Simulation summary

With LDA, we obtain for a sheet of CdF2 an EA of 5.10 eV.
With PBE0@PBE, we obtain for a free-standing 2D crystal of molybdenum selenide MoSe2 an EA of 3.02 eV.
Calculations on a free-standing 2D crystal of lead oxide PbO with LDA yield an EA of 2.07 eV.
Calculations on a free-standing 2D crystal of ordered SbOCl0.5Br0.5 (uniaxially strained in-plane by +4.8%, normal to a shortest lattice vector) with LDA yield an EA of 5.34 eV.